Computed values

* non-crystalline In-Zn oxide of metal composition In:Zn = 2:1, 13 O atoms (those within 4 Å of the defect) at interstitial H (charge -1; as H on metal; nearest metals In at 1.8 Å, In at 2.1 Å, In at 2.4 Å, Zn at 3.0 Å and Zn at 3.1 Å): r²SCAN (remark: not checked against measurements; a learned potential made the glass; usually not the lowest form at this charge; without the cell's charged background, about 0.2 eV higher per unit of positive charge) average defect-induced change in the initial-state O 1s binding energy of the same atoms -0.19 eV